Crystal; System; Functional; Remark; Result
α-cristobalite SiO2 (101) with silanol number αOH = 4.9 nm⁻² (single silanols); "C atom (in C8H23HfN4; bonded to 3 H and N; C-N 1.47 Å; one of 2 alike) of the adsorbed product of the step O-Hf(NEtMe)3* + Me2NNH2 → O-Hf(NEtMe)2(NHNMe2)* + HNEtMe (earlier: Hf(NEtMe)4 binds at O-H and loses NEtMe as HNEtMe), surface coverage 0.61 nm⁻²"; PBEsol ΔSCF on r2SCAN+rVV10 geometries; "not checked against measurements; the product may have lower forms"; core-level C 1s binding-energy shift (relative to C bonded to 3 H and N in gaseous Me2NNH2) -0.10 eV
bare TiN(100); "C atom (in C2F3O2; bonded to 3 F and C) of reacted CF3COOH (split into C2F3O2 (on Ti) and H (on N)), coverage 0.86 per nm²"; r2SCAN ΔSCF on r2SCAN+rVV10 geometries; "not checked against measurements; other products may be lower; a charge-transfer final state, so the main line may lie higher"; "C 1s core-level shift (CLS) referenced to C with 3 F and one C as neighbors in the free CF3COOH molecule, with the surface's pre-adsorption work function added -3.84 eV; final-state contribution to the C 1s core-level shift relative to C bonded to 3 F and C in gas-phase CF3COOH after adding the work function of the adsorbate-free surface -2.65 eV"
(NH2 + H)/Si(100)-(2×1) (one pair per dimer, all NH2 on one side of the row); "C atom (bonded to 3 H and In; one of 3 alike) of intact adsorbed InMe3, surface coverage 0.85 nm⁻²"; r2SCAN ΔSCF on r2SCAN+rVV10 geometries; not checked against measurements; "C 1s core-level shift (CLS) referenced to C with 3 H and one In as bonded neighbors in the free TMIn molecule -2.01 eV; initial-state part of the C 1s shift (relative to C bonded to 3 H and In in gaseous InMe3) -0.74 eV; final-state (screening) part of the C 1s shift (relative to C bonded to 3 H and In in gaseous InMe3) -1.27 eV"
clean NiSi(010) (Pnma setting, b the shortest axis); "C atom (bonded to H and 2 C, and to Si of the surface; one of 2 alike) of intact adsorbed NiCp2, surface coverage 0.89 nm⁻²"; PBEsol ΔSCF on r2SCAN+rVV10 geometries; "not checked against measurements; the thin slab distorts; the surface is metastable, as it has a lower form; partly dissociated, with a bond stretched by over 18%"; C 1s CLS relative to C coordinated to 4 H in an isolated CH4 molecule, with the pre-adsorption surface work function added -2.04 eV
clean Ru(0001) surface; "C atom (in C4H11OSi; bonded to 3 H and C) of reacted SiMe3(OEt) (split into C4H11OSi (on Ru) and CH3 (on Ru)), surface coverage 0.99 nm⁻²"; r2SCAN ΔSCF on r2SCAN+rVV10 geometries; "not checked against measurements; other products may be lower; the hole is probably overscreened in this small cell; a charge-transfer final state, so the main line may lie higher"; "core-level C 1s binding-energy shift (relative to C bonded to 3 H and C in gaseous SiMe3(OEt), after adding the adsorbate-free surface's work function) -0.59 eV; final-state (screening) part of the C 1s shift (relative to C bonded to 3 H and C in gaseous SiMe3(OEt), after adding the adsorbate-free surface's work function) -1.73 eV"
Ir(111) with one fcc-bound O atom per four top-layer Ir atoms (2×2 periodicity); "C atom (in C4H12NSi; bonded to 3 H and N; one of 2 alike) of reacted SiMe3(NMe2) (split into C4H12NSi (on Ir and O) and CH3 (on O)), surface coverage 0.98 nm⁻²"; r2SCAN ΔSCF on r2SCAN+rVV10 geometries; "not checked against measurements; other products may be lower"; "shift in carbon 1s binding energy, after adding the work function of the surface without adsorbate, from that of C bonded to 3 H and one N in N,N-dimethyltrimethylsilylamine vapour -0.24 eV; initial-state C 1s binding-energy shift vs. C bound to 3 H and N in gas-phase (dimethylamino)trimethylsilane, after adding the adsorbate-free substrate's work function 2.02 eV; final-state term of ΔEB(C 1s) relative to C bonded to 3 H and N in gaseous (CH3)3SiN(CH3)2 (adsorbate-free work function φ added to the surface EB) -2.26 eV"
Ge(100)-(2×1), with one OH and one H on each dimer, and every OH on the same side of the row; "C atom (in C9H24HfN3; bonded to 3 H and C; one of 3 alike) of the adsorbed product of the step O-H* + Hf(NEtMe)4 → O-Hf(NEtMe)3* + HNEtMe, coverage 0.78 per nm²"; PBEsol ΔSCF on r2SCAN+rVV10 geometries; "not checked against measurements; the product may have lower forms"; C 1s photoelectron peak shift on the binding-energy scale, taking C bonded to 3 H and one C in vapor-phase TEMAH as zero -0.48 eV
clean AlN(10-10) slab; "C atom (in CH3Ga; bonded to 3 H and Ga) of reacted GaMe3 (split into CH3Ga (on Al and N) and 2 × CH3 (on Al)), surface coverage 1.08 nm⁻²"; HSE06 ΔSCF on r2SCAN+rVV10 geometries; "not checked against measurements; other products may be lower"; C 1s XPS chemical shift vs. gas-phase Ga(CH3)3 (C bonded to 3 H and Ga) -0.07 eV
clean (0001)-oriented α-Al2O3 surface; "C atom (bonded to 3 H and Al, and to Al of the surface; one of 3 alike) of intact adsorbed AlMe3, surface coverage 0.73 nm⁻²"; r2SCAN ΔSCF on r2SCAN+rVV10 geometries; "not checked against measurements; at best metastable, as a reacted form is lower"; "C 1s core-electron binding energy shift (ΔCEBE) relative to C attached to 3 H and Al in an isolated Al(CH3)3 molecule 0.13 eV; initial-state contribution to the C 1s core-level shift relative to C bonded to 3 H and Al in gas-phase AlMe3 1.17 eV; final-state (screening) part of the C 1s shift (relative to C bonded to 3 H and Al in gaseous AlMe3) -1.04 eV"
amorphous InGaZnO4 bearing 6.9 OH groups per square nanometer; "C atom (bonded to 3 H and Al; C-Al 1.97 Å) of intact adsorbed AlMe2Cl, surface coverage 0.86 nm⁻²"; r2SCAN ΔSCF on r2SCAN+rVV10 geometries; "not checked against measurements; one small patch, and a learned potential made the glass; the surface is metastable, as it has a lower form; a bond of the surface opens"; "C 1s core-level shift with respect to C bound to 3 H and Al in gaseous dimethylaluminum chloride -1.57 eV; initial-state part of the C 1s shift (relative to C bonded to 3 H and Al in gaseous AlMe2Cl) -0.44 eV; final-state (screening) part of the C 1s shift (relative to C bonded to 3 H and Al in gaseous AlMe2Cl) -1.13 eV"
4H-SiC; N_{C}-Va_{Si} complex, 4H polytype, charge -3, on the Si site with 4 C at 1.88 to 1.89 Å and the C site with 4 Si at 1.88 to 1.90 Å, atom: C with 3 Si at 1.77 to 1.78 Å, 2.1 Å from the defect; r2SCAN ΔSCF; such values missed their lab check; "carbon 1s core-electron binding energy minus its value at the same site in the defect-free lattice -3.02 eV; ΔEB(C 1s) relative to the perfect-crystal C site average -3.04 eV; initial-state component of the carbon 1s XPS chemical shift, referenced to the same crystallographic site in the defect-free host -2.87 eV; final-state contribution to the C 1s core-level shift relative to the same site in the perfect crystal -0.15 eV"
clean Mo(110) surface; C atom (bonded to H and 2 C, and to 3 Mo of the surface) of intact adsorbed HfCp2Me2, surface coverage 0.89 nm⁻²; PBEsol ΔSCF on r2SCAN+rVV10 geometries; "not checked against measurements; partly dissociated, with a bond stretched by over 18%; at best metastable, as a reacted form is lower"; core-level C 1s binding-energy shift (relative to C bonded to H, 2 C and Hf in gaseous HfCp2Me2, after adding the adsorbate-free surface's work function) -0.40 eV